Computed values

DD-PBE0 on HSE06 geometries gives the aluminum–nitrogen complex (Al_Zr–N_O) in monoclinic zirconia (space group P21/c) (charge +3, spin 1/2, on the O site with 3 Zr at a mean 2.09 Å, about C1 symmetry, nucleus: Zr with 6 O at 2.01 to 2.28 Å and 1 N at 2.86 Å, 2.86 Å from the atom with the most spin) an e²qQ/h (⁹¹Zr) of 57.2 MHz and a local spin population from Voronoi analysis of 0.015 electrons.
transition-state theory with Eckart tunneling on PW6B95-D3(BJ)//ωB97X-D3(BJ) gives the gas-phase ligand exchange NbI5 + SiCl4 → NbClI4 + SiCl3I (remark: not checked against measurements) a log10 of the bimolecular rate constant in cm³/(molecule·s) at 100 °C (high-pressure limit) of -27.3, a log10 of the bimolecular rate constant in cm³/(molecule·s) at 200 °C (high-pressure limit) of -24.8, a log10 of the bimolecular rate constant in cm³/(molecule·s) at 300 °C (high-pressure limit) of -23.2 and a log10 of the bimolecular rate constant in cm³/(molecule·s) at 400 °C (high-pressure limit) of -22.0.
r2SCAN+rVV10 predicts that the band of the umbrella of CH3 bonded to Si (3 modes per cell) at the reacting site after the step O-H* + SiMe3(NMe2) → O-SiMe3* + HNMe2 on α-cristobalite SiO2(101) slab bearing 4.9 single silanols (≡Si-OH) per square nanometer of surface (1.6 nm² surface cell) (remark: not checked against measurements; the product may have lower forms) has an out-of-plane IR intensity per cell of 19 km/mol.
rev-vdW-DF2 predicts that Cl-precovered Ir(111) (7.8 Cl per nm²) with adsorbed N2O (supercell area of 1.03 nm²) (remark: this method missed its lab check on clean surfaces; the search may have missed a lower arrangement of the layer) has an E_ads (negative if bound) of -0.17 eV.
transition-state theory on r2SCAN+rVV10 predicts that the system of one Br atom and a single unsupported 1H-MoS2 sheet without defects (remark: not checked against measurements; bonds of the sheet break open; new bonds form within the sheet; the top may be in a higher spin state; the atom probably desorbs more easily than it passes; rough, by a factor of ten or more; no tunnelling) has a log_10[k(25 °C)/s⁻¹] for crossing the sheet-penetration barrier from the site where it lands of -137.6, a log10(A / s⁻¹) for passage through the sheet from the landing site at 25 °C of 11.1, a log_10[k(400 °C)/s⁻¹] for crossing the sheet-penetration barrier from the site where it lands of -54.7 and a log10(A / s⁻¹) for passage through the sheet from the landing site at 400 °C of 11.1.
PBEsol on HSE06 geometries predicts that Ca on Al's site next to Si on Al's site in α-Al2O3 (space group R-3c) (charge +1, spin 1/2, about C1 symmetry, nucleus: O with 3 Al at 1.86 to 1.94 Å, 1 O at 2.12 Å and 1 Ca at 2.13 Å, 2.12 Å from the atom with the most spin) has a Fermi contact hyperfine coupling a_iso of ¹⁷O of -47.7 MHz, an anisotropic ¹⁷O hyperfine coupling constant b (A∥ = a + 2b) of -58.8 MHz, an electric quadrupole interaction constant eQV_zz/h of O-17 of -4.76 MHz and a local spin population from Voronoi analysis of 0.363 electrons.
r2SCAN molecular dynamics gives the recoil ejection of Hf from the surface of monoclinic HfO2(001) after hydroxylation, with 7.6 bridging OH per nm² (momentum imparted along the outward normal to Hf lying 1.70 Å below the uppermost atom and held to the surface by 6 Hf-O bonds, 1.06 nm² surface cell at 0 K) (remark: not checked against measurements; may be off, as the trajectory didn't conserve energy well; it passes close to another atom; from the kinematics of one elastic head-on hit from behind, so not a sputtering threshold) a minimum He ion energy needed to transfer the threshold recoil energy of 143 eV, a minimum Ne ion energy needed to transfer the threshold recoil energy of 33.6 eV, a minimum Ar ion energy needed to transfer the threshold recoil energy of 20.5 eV, a minimum Kr ion energy needed to transfer the threshold recoil energy of 14.1 eV, a minimum Xe ion energy needed to transfer the threshold recoil energy of 12.5 eV and an electron beam energy at the knock-on threshold of 620 keV.
HISS + transition-state theory with a kT/h prefactor predicts that an O vacancy near the interface of SiO2 on Si0.75Ge0.25(001) strained to Si (5.7 Å into the amorphous SiO2 from interface 1, total charge 0, reaction: Si-Si + HCl → Si-Cl + H-Si) (remark: one path at one site in one model; an end point may not be fully relaxed; may include a change elsewhere in the stack; more than one step, with one saddle converged; the reactants have a lower arrangement; not checked against measurements) has a log10 of the forward rate constant (s⁻¹) from the ZPE-corrected barrier at 125 °C of -4.3 and a log10 of the forward rate constant (s⁻¹) from the ZPE-corrected barrier at 400 °C of 3.0.
DFT-PBEsol predicts that the Ti impurity in the coherent twin boundary (Σ3 [1-10](111) symmetric tilt) of FCC Al (solute coverage 1.21 atoms/nm²) (remark: the same calculation in r2SCAN missed its lab check; the solute's site lies off the boundary plane) has a strongest-binding-site segregation energy, relative to the most stable site in bulk Al (negative if bound) of -0.03 eV.
PBE0-D3(BJ)/SMD//B3LYP-D4 predicts that the scission by HF(aq) with CH3COOH(aq) of the Si–N bond in the Si(NH2)2(OH)-NHSiH3 cluster model of SiN_x (explicit solvation by 3 extra waters, 1 molar etchant in preassociated form, associative channel, distinct from the lowest channel identified) (remark: this method missed its lab check; ωB97M-V's Si-N barriers are far below those from measured etch rates) has a Δ‡G at 25 °C (greatest increase from the reactants or any preceding local minimum) of 52.5 kJ/mol.
LAK with a full core hole on r2SCAN geometries gives an O atom (neighbours Ga at 1.83 Å (which has 4 O), Ga at 1.88 Å (5 O), Zn at 2.04 Å (5 O), Ga at 2.13 Å (5 O)) in amorphous Ga-Zn oxide (Ga:Zn = 5:1) (defect-free, quenched sample 6, 1 eV broadening, energy scale calibrated to ZnO's measured peak) (remark: not checked against measurements; a learned potential made the glass) an O K-edge XANES peak height (absolute cross section, peak 1 of 2) of 1.29 Mb and a peak absorption cross section at the oxygen K edge (2nd peak out of 2) of 0.78 Mb.
transition-state theory on r2SCAN+rVV10 predicts that a lone Pd adatom on TiN(111) with O filling all the sites that the next N layer would occupy (remark: this method missed its lab check on barriers; an idealized termination; only a scale, as the barrier is under 3 kT) has a single-path hopping rate in the most favorable direction at 250 °C of 5.5e+10 s⁻¹ and a single-path hopping rate in the most favorable direction at 400 °C of 1e+11 s⁻¹.
PBEsol on rescaled r2SCAN geometries gives O migration by the interstitial mechanism in ZrSi2 (space group Cmcm) (remark: not checked against measurements; an unconverged hop may be higher) a migration barrier for 3D diffusion without ZPE correction of 1.17 eV and an activation energy for three-dimensional migration including r2SCAN zero-point energy of 1.15 eV.
DFT-r2SCAN gives Sc migration by the vacancy mechanism in RhAl (space group Pm-3m) (on Al's site, paired with a vacancy of Al, rich limits set by the pure elements or spontaneous vacancies, ignoring other compounds) (remark: this method missed its lab check; diffusion in real samples may be far faster) an activation energy of diffusion with equilibrium vacancies, Rh-rich of 2.23 eV and an activation energy of diffusion with equilibrium vacancies, Al-rich of 4.01 eV.
transition-state theory with Eckart tunneling on CCSD(T)//ωB97X-D3(BJ) predicts that the gas-phase ligand exchange TiI4 + GeH4 → TiHI3 + GeH3I (remark: not checked against measurements; its basis overbinds saddles with such heavy atoms, so the barrier is probably too low) has a log10 of the bimolecular rate constant in cm³/(molecule·s) at 100 °C (high-pressure limit) of -30.6, a log10 of the bimolecular rate constant in cm³/(molecule·s) at 200 °C (high-pressure limit) of -26.7, a log10 of the bimolecular rate constant in cm³/(molecule·s) at 300 °C (high-pressure limit) of -24.2 and a log10 of the bimolecular rate constant in cm³/(molecule·s) at 400 °C (high-pressure limit) of -22.4.
RPBE-D3(0) on r2SCAN+rVV10 geometries gives single O atom on free-standing 1H-WSe2 (monolayer), two Se vacancies, one per face, at the shortest possible distance (remark: r2SCAN+rVV10 missed the one such barrier measured; bonds of the sheet break open; partly strain, at r2SCAN+rVV10's lattice constant) a transition-state energy for permeation relative to the free atom of -4.87 eV, an ETS for penetration relative to ½ O2 of -1.99 eV and an ETS for crossing the sheet vs an adatom on the pristine sheet of -2.39 eV.
ωB97X-D3(BJ) predicts that the post-reactive complex for Zr(CH3)F3 + Al(CH3)3 → Zr(CH3)2F2 + Al(CH3)2F (ligand exchange, gas phase) (singlet state) has a S − S(separated reactants) at 298 K and 1 bar of -156.7 J/(mol K), a length of the additional F-Al bond between the two reactants of 1.83 angstrom, a F-Al Mayer bond order (extra bond between the reactants) of 0.56 and a Hirshfeld charge of the first reactant fragment of -0.01 e.
DFT-r2SCAN gives an O atom (bonded to 2 In, 1 Ga and 1 Zn; 3.82 Å from the defect) at interstitial H (charge -1; as H on metal; nearest metals In at 1.8 Å, In at 2.3 Å, In at 2.7 Å, In at 3.0 Å and Ga at 3.2 Å) in amorphous mixed oxide of indium, gallium and zinc in the atomic proportions 3:1:1 (remark: not checked against measurements; a learned potential made the glass; usually not the lowest form at this charge; without the cell's charged background, about 0.2 eV higher per unit of positive charge; with the core hole its sign may differ) an initial-state O 1s core-level binding energy shift relative to the O average in the defect-free film of -0.49 eV and an initial-state oxygen 1s core-electron binding energy minus that of the same atom without the defect of 0.22 eV.
DFT (LDA) predicts that a bilayer of WSiGeN4 (N-Si-N-W-N-Ge-N from the bottom) sliding from AbBcBbA BcCaCcB to AbBcBbA CaAbAaC stacking (stacking written from the bottom layer up, anion sites capitalized) (remark: not checked against measurements) has an a (constrained to the monolayer lattice constant aML) of 2.932 angstrom, a change in the vacuum-to-vacuum electric potential difference, top minus bottom of -268.6 mV, a magnitude of ΔP_2D/2 on switching (out-of-plane dipole per unit area) of 1.189 pC/m, a sliding barrier (out of AbBcBbA CaAbAaC stacking) of 15.50 meV per unit cell, a sliding barrier per area (out of AbBcBbA CaAbAaC stacking) of 2.082 meV/Å² and a sliding barrier (out of AbBcBbA BcCaCcB stacking) of 8.89 meV per unit cell.
DFT-PBEsol gives Ta segregated at the Σ9 (221)[1-10] symmetric tilt grain boundary in fcc Rh (Γ = 1/0.87 atoms/nm²) (remark: the same calculation in r2SCAN missed its lab check) a solute segregation energy to the lowest-energy site from a substitutional site in bulk Rh (negative if bound) of -0.22 eV.
transition-state theory on PBEsol predicts that a single Ge adatom on the Pd(111) surface (remark: the same calculation in r2SCAN+rVV10 missed its lab check on barriers) has a single-path hopping rate in the most favorable direction at 25 °C of 6.1e+08 s⁻¹, a single-path hopping rate in the most favorable direction at 100 °C of 3.3e+09 s⁻¹, a single-path hopping rate in the most favorable direction at 250 °C of 2.3e+10 s⁻¹ and a single-path hopping rate in the most favorable direction at 400 °C of 6.7e+10 s⁻¹.
r2SCAN+rVV10 gives the ligand transfer F* + SiCl(CH3)3 → Cl* + SiF(CH3)3, which hands Cl to a top Al atom (originally bonded to 4 F and 2 O) on amorphous AlOF (1.39 nm² cell) (remark: one site of one small amorphous model; the starting site has a lower form) a zero-point energy contribution to the activation energy from the adsorbed state of -0.03 eV, a zero-point energy correction to the transition-state energy, relative to the separated reactants of -0.03 eV, a zero-point energy change upon adsorption prior to reaction of 0 eV and a ZPE(separated products) − ZPE(separated reactants) of 0.00 eV.
LAK on r2SCAN geometries predicts that an O atom (bonded to 3 Ga; to 3 Ga and 1 Zn without the defect; 3.49 Å from the defect) at an O vacancy (charge 0; the missing O was bonded to 3 Ga; nearest metals Ga at 1.6 Å, Ga at 1.7 Å, Zn at 3.4 Å, Zn at 3.4 Å and Ga at 3.5 Å) in amorphous GaZnO_x (Ga/Zn = 2/1) (remark: such values missed their lab check; a learned potential made the glass; includes a lasting rearrangement of the glass) has a ¹⁷O C_Q of 4.37 MHz.
DFT-PBEsol gives the solute element Mg at the (100)-oriented free surface of copper (Cu) (space group Fm-3m) (unreconstructed vicinal (9 -1 1) surface, steps along [011], terrace width 11.4 Å, one Mg per 7.6 Å of step length, Mg adatom attached to the step) a height h above the ideal (unrelaxed) step edge of 0.17 angstrom, a lateral distance from the unrelaxed step edge (positive towards the lower terrace) of 2.51 angstrom and a closest Mg-Cu contact of 2.60 angstrom.
DD-PBE0 on HSE06 geometries predicts that the sulfur–tellurium complex (S_Si–Te_Si) in diamond cubic silicon (charge +1, spin 1/2, about Cs symmetry, nucleus: Te with 3 Si at 2.56 to 2.57 Å, part of the defect, 4.04 Å from the atom with the most spin) (remark: probably depends on the cell's size; sensitive to the k-mesh) has a local spin population from Voronoi analysis of 0.013 electrons.
r2SCAN+rVV10 predicts that the band of the antisymmetric deformation of CH3 bonded to N (mixed with the umbrella of CH3 bonded to N; the higher in wavenumber of 2 such; 16 modes per cell) at the reacting site after the step Ta(NMe2)5 → Ta(NMe2)4* + NMe2* on Ru(0001) with no preadsorbed species (1.0 nm² surface cell) (remark: such values missed their lab check in r2SCAN+rVV10; the product may have lower forms) has an intensity-weighted ⟨ν̃_harm⟩ of 1483 cm-1 and a harmonic vibrational frequency upon H-to-D isotopic substitution of 1072 cm-1.
DFT-HSE06 gives O on C's site with added H near the interface of nitrided SiO2 on the polar faces of 4H-SiC (4H-SiC (0001) Si-face/SiO2 after nitridation, interface 1, 6.8 Å into the 4H-SiC) (remark: one site in one model; the passivant doesn't stay bonded at the defect) an integrated spin density in charge state 0 of 1 Bohr magnetons and a Hirshfeld spin population of the most spin-polarized atom, Si, charge state 0 of 0.29 Bohr magnetons.
ωB97M-V/C-PCM//B3LYP-D4 gives the aqueous cleavage of the Si-N bond of Si(OH)3-NHSi(NH2)3 (a cluster model of silicon nitride) by HF2⁻ (3 further explicit waters, etchant at 1 mol/L, associative path) (remark: this method missed its lab check; ωB97M-V's Si-N barriers are far below those from measured etch rates) a Δ‡G at 25 °C (greatest increase from the reactants or any preceding local minimum) of 65.3 kJ/mol and a log10 of the reaction rate per bond in 1/s from the Eyring equation at 25 °C with 1 M etchant of 1.4.
RPBE at r2SCAN's lattice predicts that the boron–boron complex (B_Be–B_Be) in wurtzite beryllium oxide (space group P63mc) (charge -2, C1 symmetry, local vibrational mode: the 2nd highest of 2) (remark: its lab check passed, but had no case like this) has a harmonic vibrational frequency of 1197 cm-1.
r2SCAN molecular dynamics gives the Te PKA in antimony telluride (Sb2Te3) (quintuple-layer tetradymite, 6 bonded Sb, 140 atoms at 0 K with the r2SCAN+rVV10 lattice, PKA direction roughly 3° from [10-10], 36° from pointing at a bonded neighbour, its line passing 1.9 Å from the Sb atom 2.6 Å ahead, a single 10.9 eV recoil event) a potential energy relative to the perfect crystal at 883.09 fs of 4.56 eV.
RPBE at r2SCAN's lattice predicts that the aluminum–hafnium complex (Al_Y–Hf_Y) in cubic yttrium oxide (defect charge +1, C1 point symmetry) (remark: the structure may be metastable in r2SCAN) has a mean separation of the defect's aluminum atom from 3 neighbouring oxygen atoms of 1.844 angstrom.
harmonic transition-state theory on r2SCAN+rVV10//rev-vdW-DF2 predicts that the SiH4* → SiH3* + H* step on CsCl-type RuSi(110) with Ru/Si termination and a CO precoverage of 6.2 nm⁻² (supercell area of 0.97 nm²) (remark: the same calculation in rev-vdW-DF2 missed its lab check on clean surfaces' barriers; it may split as it lands) has a log10 of the forward rate coefficient in s⁻¹ at 200 °C of 5.9, a log10 of the forward rate coefficient in s⁻¹ at 300 °C of 7.2 and a log10 of the forward rate coefficient in s⁻¹ at 400 °C of 8.1.